Computed values

Q: What does HSE06 ΔSCF on r2SCAN geometries give for a Ga atom (with a share of the trapped electrons; neighbours O at 1.91, 1.93 and 1.96 Å; nearest metal Zn at 2.55 Å; 1.65 Å from the defect) at an O vacancy with one H 2.5 Å away (charge -1; as H on metal; the missing O was bonded to 1 Ga and 2 Zn; the metals nearest to the vacant site are Zn at 1.3 Å, Ga at 1.7 Å, Ga at 2.8 Å, Zn at 2.9 Å and Zn at 3.4 Å) in a-In–Ga–Zn–O with cation ratio In:Ga:Zn = 1:3:6 (remark: not checked against measurements; a learned potential made the glass; metals trap two of the electrons, and in HSE06 such forms are almost never as stable as charge +1; without the cell's charged background, about 0.2 eV higher per unit of positive charge)?
A: The Ga 2p XPS binding energy shift vs. the mean over Ga atoms in the defect-free film is -0.52 eV.

Task: estimate the r2SCAN+rVV10 result for single Y atom on freestanding 1T-SnS$_2$ monolayer with one S vacancy in the top S layer (remark: this method missed its lab check; a lower state that displaces an atom of the sheet isn't counted).
Answer: depth of the deepest binding site below the free-atom energy (positive if bound) 6.93 eV, E$_f$ at the lowest-energy site (μ_Y = bulk Y) -2.59 eV and lowest-energy-site energy with respect to an adatom on the pristine monolayer -1.03 eV

Q: What does r2SCAN+rVV10//rev-vdW-DF2 give for the reaction Al(CH3)2Cl2* → Al(CH3)2Cl* + Cl* on Al/Cu-terminated θ-CuAl2(101) (remark: the same calculation in rev-vdW-DF2 missed its lab check)?
A: The forward barrier E$_a$,fwd, referenced to the adsorbed reactant is 0.20 eV.

Task: estimate the binary-encounter-Bethe (BEB) theory on Hartree-Fock orbitals with an ωB97M-V threshold result for gaseous CHFBr (name: bromofluoromethyl radical) (remark: this method missed its lab check).
Answer: maximum total electron ionization cross section σ$_{max}$ 6.71 Å²

Q: What does rev-vdW-DF2 give for an ordered monolayer of the amine C10H6F17N (R-NH2 → RNH2*, R = 1H,1H,2H,2H-perfluorodecyl) on clean rutile TiO$_2$ (110) surface (grafting density 2.09 molecules/nm², 2 per simulation cell) (remark: this kind of calculation missed its lab check; sensitive to the slab's thickness)?
A: The monolayer thickness (top atom of the uncoated surface to top atom of the molecules, excluding H) is 8.5 Å.

Task: estimate the PBE0-D3(BJ)//ωB97X-D3(BJ) result for the gas-phase ion-pair formation e⁻ + SnCl3(hfac) → SnCl3⁺ + hfac⁻ + e⁻ (hfac: hexafluoroacetylacetonato) (remark: not checked against measurements).
Answer: 0 K thermochemical limit for the reaction 7.63 eV

Task: estimate the DFT-PBEsol result for a 5-atom Pd cluster on bare cubic TaN(100), distorted (lowest form found, unreacted with the surface) (remark: the same calculation in r2SCAN+rVV10 missed its lab check; rests on an intact structure that is metastable against reacting with the surface; a soft, vacancy-free slab, unlike the real crystal).
Answer: cluster binding energy per atom vs. separated adatoms on the surface (positive = bound) 0.53 eV, single-atom removal energy, referenced to an isolated adatom on the surface 0.70 eV, energy per atom above the bulk-metal reference 0.56 eV, cluster binding energy per atom with respect to atoms in vacuum (> 0 if bound) 3.88 eV and fragmentation energy into adsorbed clusters of 3 and 2 atoms 1.08 eV

Task: estimate the hybrid DFT (HSE06) result for a pair made of titanium substituting for aluminum and the hydrogen interstitial (Ti$_\text{Al}$–H$_\text{i}$) in wurtzite AlN (spin-polarized, total moment 1 μB at charge state +1 and 0 μB at charge state 0, not the lowest-energy structure but a metastable one at charge state +1) (remark: one charge is never the lowest (negative U); such values missed their lab check).
Answer: emission bandwidth at 0 K for electron capture by a center of charge +1 0.76 eV

Q: What does optB88-vdW//rev-vdW-DF2 give for CH3CNC(CH2)CH2/CoSi2(110) with mixed Co/Si termination (remark: the same calculation in rev-vdW-DF2 missed its lab check; the surface itself rearranges)?
A: The ΔE$_{form}$ with CH$_4$, NH$_3$ and H$_2$ gases as the energy reference is 4.42 eV.

Task: estimate the DD-r2SCAN result for a pair made of carbon substituting for arsenic and a gallium-site vacancy (C$_\text{As}$–V$_\text{Ga}$) in ZB GaAs (spin-polarized, total moment 1 μB at charge state -1 and 2 μB at charge state -2, not the lowest-energy structure but a metastable one at charge state -1) (remark: may be a broken-symmetry spin state; the pair isn't bound at some charges; from an extrapolated curve; such barriers missed their lab check, and real ones can be far lower).
Answer: electron capture barrier from Marcus theory (initial charge state -1) 1.12 eV, classical activation energy for hole capture at charge -2, from the CC diagram 0.16 eV and E$_b$ (Marcus), hole capture, q = -2 0.08 eV

Q: What does HSE06 ΔSCF on r2SCAN+rVV10 geometries give for an Al atom (bonded to O and 2 C, and to O of the surface) of intact adsorbed AlMe2(OiPr) on bare, unpassivated (001) surface of the monoclinic polymorph of HfO$_2$ (0.95 nm⁻² coverage) (remark: its lab check passed, but had no case like this; the surface is metastable, as it has a lower form; its calibration, in a metal, may not carry over; at best metastable, as a reacted form is lower; a bond of the surface opens)?
A: The Al 2p3/2 binding energy (referenced to the vacuum level of the adsorbate-free surface, calibrated to one measured line) is 78.39 eV.

Q: What does LAK on r2SCAN geometries give for a Zn atom (bonded to 4 O; 2.33 Å from the defect) at interstitial H (charge +1; as a hydroxyl; nearest metals Zn at 2.3 Å, In at 2.5 Å, In at 2.5 Å, In at 2.7 Å and In at 2.8 Å) in non-crystalline In-Zn oxide of metal composition In:Zn = 1:3 (remark: such values missed their lab check; a learned potential made the glass)?
A: The ⁶⁷Zn quadrupolar coupling constant C_Q is -17.2 MHz.

Q: What does LAK on r2SCAN geometries give for ZnO (P63mc) with Be on 1.39% of the Zn sites (5.9×10²⁰ cm⁻³) (periodic array of neutral dopants, at the undoped r2SCAN lattice, no spin-orbit coupling) (remark: not checked against measurements)?
A: The ratio of doped to pristine conduction band velocity where E$_F$ would lie with one electron per dopant, corrected for the array's zone folding is 0.99, the spectral weight retained by the unfolded CB at the energy that one electron per dopant would fill it to is 99 %, the Be character of the conduction band at the Fermi level corresponding to one electron per dopant is 0.2 % and the percentage contribution of the replaced atom to the undoped conduction band, at the level it would fill to if each dopant gave one electron is 0.7 %.

Task: estimate the r2SCAN+rVV10 result for Cl/Au(111) with 6.9 Cl atoms nm⁻² adsorbed on the originally clean surface (0.87 nm² surface cell) (remark: a rebuilt layer, which a real surface needn't reach; from a provisional projection).
Answer: avg. ICOHP(Au–Au) of intact backbonds before modification (lifted surface Au bound to 2 added Cl) -0.74 eV and avg. ICOHP, intact back bonds to Au (modified surface, lifted surface Au bonded to 2 added Cl) -0.36 eV

Q: What does DFT (r2SCAN) give for a pair made of an arsenic antisite on the boron site and silicon substituting for boron (As$_\text{B}$–Si$_\text{B}$) in cubic BAs (F$\bar{4}$3m) (minimum-energy configuration at every charge state) (remark: not checked against measurements)?
A: The lowest eigenvalue of the elastic dipole tensor in charge state 0 (positive for lattice expansion) is 19.2 eV, the intermediate eigenvalue of the elastic dipole tensor in charge state 0 (positive for lattice expansion) is 28.8 eV and the largest eigenvalue of the defect force-dipole tensor at charge 0 (positive when the defect expands the lattice) is 32.9 eV.

Q: What does LAK on r2SCAN geometries give for a Ga atom (bonded to 5 O; 3.82 Å from the defect) at an O vacancy holding two H (charge 0; as two H on metals; the missing O was bonded to 1 In and 2 Ga; nearest metals Ga at 2.0 Å, Ga at 2.2 Å, In at 2.7 Å, In at 3.4 Å and In at 3.6 Å) in a-In–Ga–Zn–O with cation ratio In:Ga:Zn = 3:1:1 (remark: such values missed their lab check; a learned potential made the glass; the sign means little, as η is near 1)?
A: The C_Q(⁷¹Ga) is 17.7 MHz.

Task: estimate the rev-vdW-DF2 result for SiCl$_4$* → SiCl$_3$* + Cl* on Si-terminated Mo$_3$Si(110) with 5.9 Si/nm² preadsorbed (surface cell area 1.35 nm²) (remark: not checked against measurements).
Answer: reaction energy for separately adsorbed reactants and products -0.06 eV

Q: What does r2SCAN+rVV10 give for a gain peak (mostly the Si-H stretch of SiH bonded to three Si) in the infrared difference spectrum (after less before, reacting groups only, field normal to the surface, 20 cm-1 line width) of the step SiH2Cl2(g) → SiHCl2* + H* (at an adatom and the nearest rest atom (bare Si and bare Si)) on clean Si(111)-2×2 with adatoms (cell area 1.5 nm²) (remark: the product may have lower forms)?
A: The band position (harmonic approximation) is 2158 cm^-1.

Task: estimate the PBEsol at r2SCAN's lattice result for B on Si's site next to Mg on Si's site in 4H-SiC (P63mc) (4H polytype, charge 0, C1 symmetry) (remark: the ground state's spin is unsure).
Answer: shortest B–C bond length at the defect 1.663 Å

Task: estimate the DFT (r2SCAN) result for an O atom (bonded to 2 In and 2 Zn; 3.54 Å from the defect) at interstitial H (charge -1; as a hydroxyl; nearest metals Zn at 2.2 Å, In at 2.5 Å, Zn at 2.5 Å, Zn at 2.6 Å and Zn at 2.7 Å) in non-crystalline In-Zn oxide of metal composition In:Zn = 1:2 (remark: not checked against measurements; a learned potential made the glass; it may ionize in a larger cell; metals trap two of the electrons, and in HSE06 such forms are almost never as stable as charge +1; includes a lasting rearrangement of the glass; without the cell's charged background, about 0.2 eV higher per unit of positive charge; with the core hole its sign may differ).
Answer: initial-state ΔBE(O 1s) vs. the O mean in the defect-free film 0.41 eV and O 1s binding energy shift in the initial-state approximation, relative to the same atom without the defect -0.18 eV

Q: What does r2SCAN on r2SCAN+rVV10 geometries give for a Si atom (bonded to 2 H and 2 N, and to 4 Mo of the surface) of intact adsorbed SiH2(NEt2)2 on bare Mo(110) (coverage 0.65 per nm²) (remark: at best metastable, as a reacted form is lower)?
A: The Bader charge on Si in the ground state is 2.03 e, the Bader atomic charge q(Si) in the core-hole final state, hole charge counted is 1.23 e and the ΔN$_{Bader}$ of the adsorbate (core-hole state minus ground state, overestimates charge transfer) is 0.92.

Q: What does ωB97X-D3(BJ) give for the gas-phase ligand exchange Ti(C2H5)Cl3 + Zn(C2H5)2 → Ti(C2H5)2Cl2 + Zn(C2H5)Cl?
A: The entropy of the singlet transition state relative to the separated reactants at 298 K and 1 bar is -210.8 J/(mol K) and the ZPE contribution to ΔH‡ relative to the separated reactants on the singlet surface is 6.4 kJ mol⁻¹.

Q: What does optB88-vdW on rev-vdW-DF2 geometries give for an ordered monolayer of the phosphonic acid C7H9O3P (R-PO(OH)2 → RPO3H* + ½ H2, R = benzyl) on clean rhodium (111) surface (grafting density 4.6 molecules/nm², 2 per simulation cell) (remark: this kind of calculation missed its lab check; such changes were mostly too negative; noisy by about 0.05 eV)?
A: The work function shift relative to the uncoated surface is -1.82 eV.

Task: estimate the LAK on r2SCAN geometries result for an O atom (bonded to 2 In and 2 Zn at 2.04 to 2.24 Å) in a-In–Ga–Zn–O with cation ratio In:Ga:Zn = 5:1:6 (defect-free, melt-quenched sample 5) (remark: such values missed their lab check; a learned potential made the glass).
Answer: ¹⁷O quadrupole coupling C_Q (eQV_zz/h) -2.15 MHz

Task: estimate the r2SCAN+rVV10//rev-vdW-DF2 result for the elementary step *SiFI2 → *SiI2 + *F on the Ni/Si-terminated (010) facet of NiSi in the cell setting with b < a < c (remark: the same calculation in rev-vdW-DF2 missed its lab check; further bonds break past the saddle).
Answer: forward barrier E$_a$,fwd, referenced to the adsorbed reactant 0.63 eV

Task: estimate the LAK on r2SCAN geometries result for an In atom (bonded to 5 O at 2.01 to 2.17 Å) in amorphous In-Ga oxide (In:Ga = 1:1) (defect-free, quenched sample 7) (remark: such values missed their lab check, which had only other elements; a learned potential made the glass).
Answer: ¹¹⁵In NMR quadrupolar coupling parameter C_Q -168 MHz

Task: estimate the transition-state theory on RPBE with r2SCAN+rVV10's prefactor result for one Ni adatom at the A step of Re(0001), the step with a square microfacet (remark: the same calculation in r2SCAN+rVV10 missed its lab check on barriers).
Answer: adatom jump rate per path on the terrace at 25 °C 3.7e+06 s⁻¹, adatom jump rate per path on the terrace at 100 °C 6e+07 s⁻¹, adatom jump rate per path on the terrace at 250 °C 1.4e+09 s⁻¹ and adatom jump rate per path on the terrace at 400 °C 8.4e+09 s⁻¹

Task: estimate the ωB97M-V with measured sublimation enthalpies result for the reaction Pt(CH3)2(cod)(g) + 45/2 O3(g) → Pt(s) + 10 CO2(g) + 13/2 H2(g) + 45/2 O2(g) + 5/2 H2O(g) (cod: 1,5-cyclooctadiene) (remark: this method missed its lab check).
Answer: ΔH$_{rxn}$(298 K) -90.08 eV

Task: estimate the PBEsol on rescaled r2SCAN geometries result for a free-standing 1.1 nm thick (111) film of OsSi (Pm-3m) (13 atomic layers, both faces Si-terminated) (remark: not checked against measurements).
Answer: energy per atom relative to the bulk crystal at 0 K (excess atoms referenced to diamond-structure Si) 0.226 eV per atom and excess energy per unit nominal surface area at 0 K with diamond-structure silicon as the reference for surplus atoms 1.57 J/m2

Task: estimate the DFT (r2SCAN) result for a Ga atom (bonded to 5 O; 3.71 Å from the defect) at an O vacancy (charge +2; the missing O was bonded to 3 Ga; nearest metals Ga at 1.5 Å, Ga at 2.0 Å, Ga at 2.8 Å, Ga at 3.0 Å and Ga at 3.4 Å) in amorphous Ga-Zn oxide (Ga:Zn = 5:1) (remark: such values missed their lab check; a learned potential made the glass).
Answer: C_Q(⁷¹Ga) 19.3 MHz and EFG asymmetry parameter η 0.55

Q: What does LAK on r2SCAN geometries give for an O atom (bonded to 2 In and 2 Zn; 3.46 Å from the defect) at an O vacancy (charge 0; the missing O was bonded to 2 In, 1 Ga and 1 Zn; nearest metals In at 1.7 Å, Zn at 1.9 Å, Ga at 2.1 Å, In at 2.7 Å and Zn at 3.7 Å) in a-In–Ga–Zn–O with cation ratio In:Ga:Zn = 2:1:3 (remark: such values missed their lab check; a learned potential made the glass)?
A: The ¹⁷O quadrupole coupling C_Q (eQV_zz/h) is 3.04 MHz.

Q: What does r2SCAN + Kubo-Greenwood on PBEsol geometries give for Ti$_{36}$Si$_{54}$N$_{10}$ with an amorphous structure (static configuration from a melt quench) (remark: this method missed its lab check on glasses; glasses richer in Si come out far too low; quenched so fast that a real film may be bonded otherwise; a learned potential made the glass)?
A: The residual resistivity ρ$_0$ is 184 μΩ-cm.